crystal	symmetry	system	theory	remark	result
NaSbBr2Cl2	Pm, monoclinic	-	PET-MAD-S 1.6+D3(BJ) (machine-learned potential)	-	volume 29 Å³ per atom
2H-LiNbS2	-	[11-20] axis strained uniaxially by -1.2%	CHGNet 0.3.0 (machine-learned potential)	-	lowest optical phonon frequency at Γ (imaginary shown as negative) 33.26 cm^-1
Co6ZrSiGe5	P6mm, hexagonal	-	PET-OMat-S (machine-learned potential)	-	lowest optical phonon frequency at Γ (imaginary shown as negative) -110.5 cm^-1
Ti2Nb3CrN6	P3m1, trigonal	ε = +2% along [11-20], all other strain components zero	WC	-	net magnetic moment μ 0.2 Bohr magnetons per atom
Si2CGe	P3m1, trigonal	ε_biax = -1% in the (0001) plane	GFN1-xTB (tight binding)	-	average DOS within approximately ±0.4 eV of the Fermi level 0.146 states/eV per atom
SnPbZr2O6	Pmm2, orthorhombic	-	DFT-LDA	-	hole conductivity effective mass (directional harmonic mean) 0.530 m0
silicon carbide (SiC)	Cm, monoclinic	-	PW91	-	average DOS within approximately ±0.2 eV of the Fermi level 0.147 states/eV per atom
Pb4C3Ge	P3m1, trigonal	-	DFT-LDA	-	average DOS within approximately ±0.2 eV of the Fermi level 0.320 states/eV per atom
tantalum nitride (TaN)	P6_3mc, hexagonal	-	DFT (PBEsol)	doubtful	average Fermi velocity 3.117 10⁵ m/s
W4Se5Te3	Cm, monoclinic	-	MACE-MPA-0+D3(BJ) (machine-learned potential)	without LO-TO splitting	top zone-centre optical mode 277 cm^-1
PbSi3	P-3m1, trigonal	-	DFT (PBE)	-	calculated band gap Eg 0.0 eV
MnPtTe2	P-3m1	+0.75% uniaxial strain along [11-20]	MACE-MPA-0 (machine-learned potential)	-	volume 23 Å³ per atom
Hf2Zr2N3	R3m	-	MACE-MPA-0 (machine-learned potential)	-	B0 215 GPa
ScAlP2	P3m1	on the lattice of GaAlP2	rev-vdW-DF2	-	effective mass of electrons 0.71 m0
FeCo2Ni	P4/mmm, tetragonal	[100] axis strained uniaxially by -1%	PET-OMat-S (machine-learned potential)	-	E_strain 0.380 meV atom⁻¹; longitudinal stress in uniaxial tension (+) or compression (−) -1.117 GPa
Ruddlesden-Popper Sr2MnO4	-	[100], [001] shear strain component = +3.38%	DFT-LDA	doubtful	hole conductivity effective mass (directional harmonic mean) 2.909 m0